bare Ru(0001), HfCl4 adsorbed on a full inhibitor layer of 1-octanethiol (bound by OctSH → C8H17S* + ½ H2; 5.7 per nm²), less one molecule per cell,, 1.57 nm² cell | transition-state theory on optB88-vdW//r2SCAN+rVV10 (remark: not checked against measurements; it binds more strongly between the inhibitors; rates may be too high at low temperature; the reference layer relaxed to a lower form; with estimated vibrations) | log10 of the molecular desorption rate constant in s⁻¹ at 150 °C: 12.1 | log10 of the molecular desorption rate constant in s⁻¹ at 250 °C: 13.0
methylated amorphous SiO2 (a model of SiOCH), with 2.8 Si-CH3 and 1.4 OH per nm², tricarbonyl(trimethylenemethane)ruthenium adsorbed on a full inhibitor layer of (tert-butyl)(dimethylamino)dimethylsilane (bound by SiMe2(tBu)(NMe2) + H* → SiC6H15* + C2H7N; 0.7 per nm²), 1.45 nm² cell | transition-state theory on rev-vdW-DF2//r2SCAN+rVV10 (remark: not checked against measurements; one patch of a glass that a learned potential made; the slab may have a lower form; with estimated vibrations) | log10 of the molecular desorption rate constant in s⁻¹ at 150 °C: 12.7
Cu (111), bare, tetrakis(dimethylamido)hafnium adsorbed on a full inhibitor layer of butanoic acid (bound by nPrCOOH → C4H7O2* + ½ H2; 6.1 per nm²), 1.48 nm² periodic slab model | transition-state theory on optB88-vdW//r2SCAN+rVV10 (remark: not checked against measurements; with estimated vibrations) | log10 of the molecular desorption rate constant in s⁻¹ at 150 °C: 11.1 | log10 of the molecular desorption rate constant in s⁻¹ at 250 °C: 12.6